| Crystal | Symmetry | Case | Method | Remark | Result |
|---|---|---|---|---|---|
| Li2NbBiO6 | R-3 | - | r²SCANh | - | calculated band gap 2.78 eV |
| MgPbZnSnTe4 | P2/m | - | PBEsol | - | volume 28.1 Å³/atom |
| LaRh2Si2N | I4/mmm | +4.5% biaxial strain parallel to (100), zero out-of-plane strain | PBEsol | without LO-TO splitting | highest zone-center phonon frequency 762 cm-1 |
| Mg3Cd3S4Te2 | P3m1 | constrained to the Mg3Zn3S4Te2 lattice | HSE06 | - | calculated smallest direct gap 1.427 eV |
| LiScTe2 | P3m1 | - | PBEsol | - | volume 27.5 Å³/atom |
| Be2SnSiP4 | I-4 | - | GW (G0W0 from r²SCAN) | - | calculated smallest direct gap 2.034 eV |
| CaSiTeO6 | P312 | - | TPSS | - | volume 12.1 Å³/atom |
| LiInTe2 (lithium indium telluride) | P-3m1 | - | LDA | without LO-TO splitting | highest zone-center phonon frequency 256 cm-1 |